| Crystal | Functional | Remark | Result |
|---|---|---|---|
| amorphous Hf50Al37Ta13 oxide | r2SCAN+rVV10 | a learned potential made the glass | specific heat capacity in the harmonic approximation at 100 K 0.129 J/(g K); specific heat capacity in the harmonic approximation at 150 K 0.198 J/(g K); specific heat capacity in the harmonic approximation at 200 K 0.257 J/(g K); specific heat capacity in the harmonic approximation at 250 K 0.302 J/(g K); specific heat capacity in the harmonic approximation at room temperature 0.337 J/(g K); specific heat capacity in the harmonic approximation at 400 K 0.382 J/(g K) |
| non-crystalline Co0.58B0.28W0.09Ta0.05 | r2SCAN meta-GGA | a learned potential made the glass | specific heat capacity in the harmonic approximation at 500 K 0.369 J/(g K); specific heat capacity in the harmonic approximation at 600 K 0.377 J/(g K) |
| Ta0.6Ba0.2La0.1Si0.1O2.05 glass | r2SCAN+rVV10 | a learned potential made the glass | specific heat capacity in the harmonic approximation at 500 K 0.361 J/(g K); specific heat capacity in the harmonic approximation at 600 K 0.374 J/(g K) |
| Ti0.42Ta0.4Si0.11Ba0.07O2.13 glass | r2SCAN+rVV10 | a learned potential made the glass | specific heat capacity in the harmonic approximation at 100 K 0.164 J/(g K); specific heat capacity in the harmonic approximation at 150 K 0.248 J/(g K); specific heat capacity in the harmonic approximation at 200 K 0.315 J/(g K); specific heat capacity in the harmonic approximation at 250 K 0.367 J/(g K); specific heat capacity in the harmonic approximation at room temperature 0.406 J/(g K); specific heat capacity in the harmonic approximation at 400 K 0.458 J/(g K) |
| C0.65B0.26N0.09 glass (ρ = 2.382 g/cm³) | r2SCAN+rVV10 | a learned potential made the glass | specific heat capacity in the harmonic approximation at 500 K 1.35 J/(g K); specific heat capacity in the harmonic approximation at 600 K 1.51 J/(g K) |
| non-crystalline Co0.71B0.23Ta0.06 | r2SCAN meta-GGA | a learned potential made the glass | specific heat capacity in the harmonic approximation at 500 K 0.424 J/(g K); specific heat capacity in the harmonic approximation at 600 K 0.432 J/(g K) |
| Hf0.52Nb0.23Al0.14La0.11O1.99 glass | r2SCAN+rVV10 | a learned potential made the glass | specific heat capacity in the harmonic approximation at 500 K 0.400 J/(g K); specific heat capacity in the harmonic approximation at 600 K 0.414 J/(g K) |
| silicon-carbon-nitrogen-hydrogen glass (30 at.% Si, 34 at.% C, 19 at.% N and 17 at.% H, ρ = 2.119 g/cm³) | r2SCAN+rVV10 | a learned potential made the glass | specific heat capacity in the harmonic approximation at 500 K 1.15 J/(g K); specific heat capacity in the harmonic approximation at 600 K 1.24 J/(g K) |
| As0.3Te0.26Sb0.24Se0.2 glass | r2SCAN+rVV10 | a learned potential made the glass | specific heat capacity in the harmonic approximation at 500 K 0.245 J/(g K); specific heat capacity in the harmonic approximation at 600 K 0.246 J/(g K) |
| zirconium hafnium lanthanum oxynitride glass (Hf/(Zr+Hf+La) = 0.4, La/(Zr+Hf+La) = 0.07, N/(N+O) = 0.5) | r2SCAN+rVV10 | a learned potential made the glass | specific heat capacity in the harmonic approximation at 500 K 0.376 J/(g K); specific heat capacity in the harmonic approximation at 600 K 0.388 J/(g K) |
| Al0.6Si0.23Ta0.17O1.78 glass | r2SCAN+rVV10 | a learned potential made the glass | specific heat capacity in the harmonic approximation at 500 K 0.702 J/(g K); specific heat capacity in the harmonic approximation at 600 K 0.739 J/(g K) |
| amorphous Hf94Ti6 oxide | r2SCAN+rVV10 | a learned potential made the glass | specific heat capacity in the harmonic approximation at 100 K 0.118 J/(g K); specific heat capacity in the harmonic approximation at 150 K 0.175 J/(g K); specific heat capacity in the harmonic approximation at 200 K 0.220 J/(g K); specific heat capacity in the harmonic approximation at 250 K 0.254 J/(g K); specific heat capacity in the harmonic approximation at room temperature 0.279 J/(g K); specific heat capacity in the harmonic approximation at 400 K 0.311 J/(g K) |